formula; space group; system; theory; remark; result; measured
CsKIn2F6; R3; -; r2SCAN; -; bulk elastic modulus 35 GPa; -
Lu4Al3GaC4; Cm; -; r²SCAN+SOC; -; DOS within ~0.4 eV of E_F 0.115 states/eV per atom; -
LiH2N; C2/c; sheet, 3 layers; HISS; -; electron effective mass m* 0.70 m0; -
Ti2MoN3; P4/mmm; -; PBEsol+DMFT; -; "long-time d-shell moment in the paramagnet (maximum over sites) 0.091 μ_B; largest unscreened (instantaneous) d-shell local moment 1.718 μ_B; ratio of the quasiparticle effective mass to the band mass 1.127"; -
Pd2Cu7; P-31m; (10-10) surface plane, film 7.8 angstroms in thickness; r2SCAN; -; surface energy per unit area 1.8 J/m^2; -
AsS2; -; As_S⁰ (next to 1 S) in a sheet, 30-atom supercell, S-rich conditions; HSE06; doubtful: it includes the strain energy of another functional's geometry; formation enthalpy 1.3 eV; -
VGa3; I4/mmm; (100) surface plane, film 7.4 angstroms in thickness; HSE06; -; vacuum work function 4.5 eV; -
DyCuAl; P-62m; (10-10) surface plane, film 6.0 angstroms in thickness; PBEsol; doubtful; "DOS within ~0.2 eV of E_F 2.875 states/eV per atom; electron spin polarization in an energy window around E_F -28.00 %; maximum spin magnetic moment on a single atom 4.701 μ_B"; -
double perovskite Cs2NaInBr6; -; O_i⁰, relative to the pure elements, supercell of 30 atoms; r2SCAN; -; formation enthalpy 0.5 eV; -
Ba5Rh2Au; Fmmm; -; r2SCAN; -; "a-axis length 11.86 Å; lattice parameter b 11.88 Å; lattice constant c 15.56 Å"; -
Sr5CaZn6; Cmmm; (010) surface plane, film 8.0 angstroms in thickness; HSE06; -; vacuum work function 2.7 eV; -
Y2Co5Ni5; Pmmm; Pt_Ni (next to 4 Co and 4 Ni), 1 in every 10 substituted; PBEsol+DMFT; -; "long-time d-shell moment in the paramagnet (maximum over sites) 0.870 μ_B; largest unscreened (instantaneous) d-shell local moment 1.627 μ_B"; -
Ba2Pt3ZnSi4; P-4m2; Si_i⁰, simulation box of 30 atoms; r²SCAN+D3(BJ)-ATM; -; DOS within ~0.4 eV of E_F 0.389 states/eV per atom; -
Ga7AlSe6S2; P3m1; Te_S (next to 3 Ga), 1 in every 6 substituted; r²SCAN+D3(BJ); -; "calculated widest band gap in the vicinity of the Fermi level 1.395 eV; calculated energy gap between occupied and unoccupied states 1.395 eV"; -
CsK2AsO4; I-42m; (100) surface plane, film 9.6 angstroms in thickness; r2SCAN; -; calculated smallest valence-to-conduction band gap at the same k-point 3.673 eV; -
Hf4AuGeN2; P-6m2; (11-20) surface, 6.4 Å film; r2SCAN; -; calculated energy band gap 0.0 eV; -
Ga3Al2P2Sb3; Cm; -; r2SCAN; -; "a-axis length 13.77 Å; lattice parameter b 4.148 Å; lattice constant c 10.14 Å"; -
PtNi2Cu5; I4/mmm; -; r2SCAN; -; "single-crystal elastic constant C33 228.1 GPa; single-crystal elastic constant C44 105.6 GPa; Poisson's ratio from the Hill-averaged bulk and shear moduli 0.350; polycrystalline longitudinal sound velocity 4.979 km s⁻¹; polycrystalline shear wave velocity 2.392 km s⁻¹; θ_D from elastic constants 352.6 K"; -
NiCu2Sn4; C2/m; (001) surface plane, film 10.3 angstroms in thickness; r²SCAN+rVV10; -; calculated energy band gap 0.0 eV; -
Ag2In3Sn2; C2/m; -; PET-OMat-S (machine-learned potential); -; mean atomic volume 25 Å3/atom; -
Ga2CrAlO6; R3; -; OFR2; -; net magnetization 0.3 Bohr magnetons per atom; -
Pb7S3Se3Te; Cm; Sn_Pb (site 2 of 7), 1 in every 21 substituted; r²SCAN50; -; "calculated widest band gap in the vicinity of the Fermi level 2.379 eV; calculated energy gap between occupied and unoccupied states 2.379 eV"; -
BaSi2; R-3m; Sr substituting for Ba, 1 in 8; PBEsol+D3(BJ); doubtful: it includes the strain energy of another functional's geometry; substitutional energy 0.0 eV; -
TaMo4S6Se4; Cm; P_Se (site 2 of 4), 1 in every 8 substituted; HSE06+D3(BJ); -; DOS within ~0.4 eV of E_F 0.192 states/eV per atom; -
AuBi; -; (10-10)-oriented slab, roughly 12 Å in thickness, outermost Bi sites occupied by Sb; HSE06; -; calculated energy band gap 0.0 eV; -
Cu2SiSe3; Imm2; (010) surface, 11.5 Å film; HSE06; -; CBM depth below vacuum 4.3 eV; -
Ti5Co4Al; P4/mmm; (110) surface, 8.1 Å film; EAM (force field); -; surface energy per unit area 1.6 J/m^2; -
Ir3Sn7; Im-3m; Ni_Ir, 1 in every 12 substituted; HSE06; -; DOS within ~0.4 eV of E_F 0.208 states/eV per atom; -
Sc5BiTe4; Immm; N_i⁰, simulation box of 30 atoms; LDA; -; DOS within ~0.4 eV of E_F 0.637 states/eV per atom; -
La2Cr4Si3GeC2; I4mm; -; HSE06; -; "DOS within ~0.4 eV of E_F 0.351 states/eV per atom; electron spin polarization in an energy window around E_F -1.28 %; maximum spin magnetic moment on a single atom 1.882 μ_B"; -
Ga2Si2O7; P21/c; (010) surface plane, film 4.7 angstroms in thickness; LDA; -; calculated energy band gap 2.2 eV; -
rock-salt potassium bromide; -; (001) surface plane, film 16.4 angstroms in thickness; PBEsol+D3(BJ); -; calculated smallest valence-to-conduction band gap at the same k-point 4.812 eV; bulk KBr (NaCl structure, Fm-3m): band gap = 7.49 eV